First-principles data

| compound | system | theory | remark | result |
|---|---|---|---|---|
| the gas-phase reaction NiI2 → NiI + I | - | rev-vdW-DF2//PBE0-D3(BJ) | not checked against measurements; spin-orbit coupling is treated only roughly | ΔrH(298 K) 262.5 kJ/mol |
| insertion channel of the gas-phase SiF2 + NbF5 reaction leading to Nb(SiF3)F4 | - | r²SCAN-D4//ωB97X-D3(BJ) | the same calculation in ωB97M-V missed its lab check on transition metals' reaction enthalpies | ΔrH(298 K) -121.3 kJ/mol |
| gas-phase reaction SiF(CH3)3 → SiF(CH3)2 + CH3 | - | optB88-vdW//PBE0-D3(BJ) | not checked against measurements | ΔrH(298 K) 374.5 kJ/mol |
| the gas-phase ligand exchange MoI4 + AlH(CH3)2 → MoHI3 + Al(CH3)2I | - | ωB97M-V//ωB97X-D3(BJ) | not checked against measurements | ΔrH(298 K) -41.4 kJ/mol; Gibbs free energy change for the reaction at 100 °C and 1 bar -51.0 kJ/mol; Gibbs free energy change for the reaction at 200 °C and 1 bar -54.2 kJ/mol; Gibbs free energy change for the reaction at 300 °C and 1 bar -57.6 kJ/mol; Gibbs free energy change for the reaction at 400 °C and 1 bar -61.1 kJ/mol |
| gas-phase reaction SnCl3(OtBu) → SnCl3(OH) + Me2C=CH2 | - | ωB97M(2)//PBE0-D3(BJ) | not checked against measurements | ΔH_rxn at 298 K 71.3 kJ/mol |
| gas-phase reaction Al(acac)I2 → Al(CH3C(O)CHC(CH2)O)I + HI | acac: acetylacetonate | r²SCAN-D4//PBE0-D3(BJ) | not checked against measurements | ΔrH(298 K) 284.2 kJ/mol |
| protolytic elimination of HI from MoO2I2 + CH3OH to form MoO2(CH3O)I in the gas phase | - | r²SCAN-D4//ωB97X-D3(BJ) | the same calculation in ωB97M-V missed its lab check on transition metals' reaction enthalpies | ΔrH(298 K) 2.2 kJ/mol |
| gas-phase reaction InCl3 + HF → InFCl2 + HCl | - | r²SCAN-D4//PBE0-D3(BJ) | not checked against measurements | ΔH_rxn at 298 K 50.0 kJ/mol |
| protolytic elimination of HI from CuI + HCOOH to form Cu(HCOO) in the gas phase | - | PW6B95-D3(BJ)//ωB97X-D3(BJ) | the same calculation in ωB97M-V missed its lab check on transition metals' reaction enthalpies | ΔrH(298 K) 87.2 kJ/mol |
| gas-phase reaction Si(nPr)(OMe)3 → SiH(nPr)(OMe)2 + HCHO | - | ωB97M-V//PBE0-D3(BJ) | not checked against measurements | ΔH_rxn at 298 K 206.4 kJ/mol; reaction Gibbs free energy at 298 K and 1 bar 159 kJ/mol; reaction Gibbs free energy at 500 K and 1 bar 126 kJ/mol; reaction Gibbs free energy at 700 K and 1 bar 92 kJ/mol |
| gas-phase reaction SiI2(CH3)2 → C2H6 + SiI2 | - | PBE0-D3(BJ) | not checked against measurements | ΔrH(298 K) 204.5 kJ/mol; entropy change on reaction at a temperature of 298 K and a pressure of 1 bar 151 J/(mol K) |
| vapor-phase H2 addition to WO2Cl2 producing WH(O)(OH)Cl2 | - | ωB97M-V//ωB97X-D3(BJ) | not checked against measurements | ΔrH(298 K) 33.0 kJ/mol; Gibbs free energy change for the reaction at 100 °C and 1 bar 71.3 kJ/mol; Gibbs free energy change for the reaction at 200 °C and 1 bar 81.8 kJ/mol; Gibbs free energy change for the reaction at 300 °C and 1 bar 92.4 kJ/mol; Gibbs free energy change for the reaction at 400 °C and 1 bar 103.0 kJ/mol |